HSE06 run on Sr2Ga2Al2TeS7 (Cm) (remark: doubtful: it includes the strain energy of another functional's geometry) finished: mixing energy relative to SrGaAlTe₄ and SrGaAlS₄ in the P4/nbm structure = 20.85 meV/atom